Calculated properties

We ran r2SCAN+rVV10 on a short-circuited TiN(111)/Hf0.5Zr0.5O2(001)/TiN(111) capacitor with a polar Pca2_1 film and N-terminated electrodes (10 cation planes thick, ordered alloy, rock-salt TiN strained to fit the film, abrupt single-domain model, polarization counted from cubic fluorite, at the interface that the polarization points away from) (remark: not checked against measurements; an electrode reconstructed) and found that its areal density of O(film)–Ti(electrode) contacts is 8.8 per nm², its closest O(film)···Ti(electrode) contact is 1.94 Å, its avg. contact length, film O to electrode Ti is 2.06 Å, its areal density of Hf(film)–Ti(electrode) contacts is 5.0 per nm², its closest Hf(film)···Ti(electrode) contact is 3.09 Å and its avg. contact length, film Hf to electrode Ti is 3.50 Å.